DFT results

Within r²SCAN, Ge6Si5C [Pm] is found to have a DOS within ~0.4 eV of EF of 0.054 states/eV per atom. Within HSE06, a neutral Cu vacancy defect (site 4 of 4) in hexagonal Cu3P (cell size N_atoms = 24) is found to have a DOS within ~0.4 eV of EF of 0.125 states/eV per atom. Within TM, Au-site Cd in BaMg2Au [R3m, no. 160] (1 of 8 replaced) is found to have a DOS within ~0.4 eV of EF of 0.750 states/eV per atom. Ti5MnIr6 [P2/m, no. 10] was studied in HSE06 (remark: not the ground state), where its DOS within ~0.4 eV of EF equals 0.382 states/eV per atom, its electron spin polarization in an energy window around EF equals -13.96 % and its highest spin moment of any atom equals 4.200 μB. Y-site Lu in Y2CuO4 [Cmce, no. 64] (1 of 8 replaced) was studied in rev-vdW-DF2, where its DOS within ~0.4 eV of EF equals 0.143 states/eV per atom. Within r²SCAN, Si-site Ge in PuRu2Si2 [I4/mmm, no. 139] (1 of 10 replaced) is found to have a DOS within ~0.4 eV of EF of 0.818 states/eV per atom, an electron spin polarization in an energy window around EF of 37.05 %, a total spin magnetic moment of the cell of 26.11 μB and a highest spin moment of any atom of 5.019 μB. Neutral H in an interstitial position in CrAl [P4/nmm, no. 129] (cell size N_atoms = 32) was studied in LAK, where its DOS within ~0.4 eV of EF equals 0.421 states/eV per atom. Within r²SCAN+SOC, ScAu4Zn3 [P4/mmm, no. 123] is found to have a DOS within ~0.4 eV of EF of 0.345 states/eV per atom. Within optB88-vdW, a neutral La antisite on the Ca site in CaLaCo4 [F-43m, no. 216] (cell size N_atoms = 24) is found to have a DOS within ~0.4 eV of EF of 1.342 states/eV per atom, an electron spin polarization in an energy window around EF of -51.40 %, a total spin magnetic moment of the cell of 12.64 μB and a highest spin moment of any atom of 1.023 μB. A neutral Nb vacancy defect (6-fold site) in LiBa5Nb4O15 [R-3m, no. 166] (cell size N_atoms = 25) was studied in HSE06, where its DOS within ~0.4 eV of EF equals 0.704 states/eV per atom. Within PBEsol, Zn-site Al in CaAu2Zn2Ga2 [R-3m, no. 166] (1 of 8 replaced) is found to have a DOS within ~0.4 eV of EF of 0.371 states/eV per atom. Hf substituting for Zr (site 3 of 3) in ZrNbCN [P3m1] (1 in 12) was studied in HSE06, where its DOS within ~0.4 eV of EF equals 0.191 states/eV per atom. Within r²SCAN, neutral H in an interstitial position in LaScGa2 [Fm-3m, no. 225] (cell size N_atoms = 32) is found to have a DOS within ~0.4 eV of EF of 0.487 states/eV per atom. C substituting for N (site 3 of 5) in InGa5N5Sb [P3m1] (1 in 15) was studied in SOGGA, where its DOS within ~0.4 eV of EF equals 0.171 states/eV per atom. Within PBEsol, Ti-site Nb (site 2 of 3) in Ti5Cu3 [P4/mmm, no. 123] (1 of 20 replaced) is found to have a DOS within ~0.4 eV of EF of 0.957 states/eV per atom. A neutral Sn vacancy defect in MgSc2Sn [P4/mmm, no. 123] (cell size N_atoms = 32) was studied in r²SCAN, where its DOS within ~0.4 eV of EF equals 0.991 states/eV per atom. Within r²SCAN+rVV10, Ni4AuS8 [F-43m, no. 216] is found to have a DOS within ~0.4 eV of EF of 0.507 states/eV per atom. Within HSE06, Zn substituting for Ge (site 3 of 3) in La2Pt3AgGe4 [C222] (1 in 12) is found to have a DOS within ~0.4 eV of EF of 0.365 states/eV per atom. Within r²SCAN, Zr substituting for Ti (site 5 of 5) in HfTi5C2N4 [Pmm2] (1 in 20) is found to have a DOS within ~0.4 eV of EF of 0.339 states/eV per atom. A neutral Y vacancy defect in YAsTe [P4/nmm, no. 129] (cell size N_atoms = 48) was studied in HSE06 (remark: doubtful: the cells may differ in a second way, such as a distortion that only some of them made, so their differences needn't come from the stated change), where its DOS within ~0.4 eV of EF equals 0.293 states/eV per atom. Within N12, a neutral W vacancy defect (site 1 of 2) in TaW2MoSe8 [Cm, no. 8] (cell size N_atoms = 24) (remark: doubtful: the average over energy may be far from the value at the Fermi level itself, and can even change the other way) is found to have a DOS within ~0.4 eV of EF of 0.428 states/eV per atom. Ti4Ta3NbC8 [P-1, no. 2] was studied in PBEsol, where its DOS within ~0.4 eV of EF equals 0.300 states/eV per atom. Within optB88-vdW, Cu-site Pd in BaCuSi [P-6m2, no. 187] (1 of 12 replaced) is found to have a DOS within ~0.4 eV of EF of 0.741 states/eV per atom. Within PBEsol+SOC, MnPd3Pt2 [C2, no. 5] (remark: not the ground state) is found to have a DOS within ~0.4 eV of EF of 1.072 states/eV per atom, a highest spin moment of any atom of 3.868 μB and a highest atom-resolved orbital moment mL in absolute value of 0.031 μB. Within r²SCAN, Sn-site Bi in GeSi3C3Sn [Pm, no. 6] (1 of 4 replaced) is found to have a DOS within ~0.4 eV of EF of 0.069 states/eV per atom. A neutral Ca-on-Al antisite in Ca2RhAl3 [R-3m] (24-atom cell) was studied in HSE12s+SOC, where its DOS within ~0.4 eV of EF equals 0.413 states/eV per atom. Ba-site Cs in cubic BaMoO3 (1 of 8 replaced) was studied in r²SCAN, where its DOS within ~0.4 eV of EF equals 0.374 states/eV per atom. Within r²SCAN, Ga3AlP2Sb2 [R3m, no. 160] is found to have a DOS within ~0.4 eV of EF of 0.039 states/eV per atom. Within PBEsol, Zn-site In in LaPdCuZn [R3m, no. 160] (1 of 8 replaced) is found to have a DOS within ~0.4 eV of EF of 0.598 states/eV per atom. RuIr3O8 [R-3, no. 148] was studied in r²SCAN, where its DOS within ~0.4 eV of EF equals 0.601 states/eV per atom. Within PBEsol, Ru-site Mo in Ti4RuNi3 [P4/mmm, no. 123] (1 of 4 replaced) is found to have a DOS within ~0.4 eV of EF of 1.164 states/eV per atom. Within r²SCAN+SOC, Ir-site Li in L10 NbIr (1 of 16 replaced) is found to have a DOS within ~0.4 eV of EF of 0.743 states/eV per atom.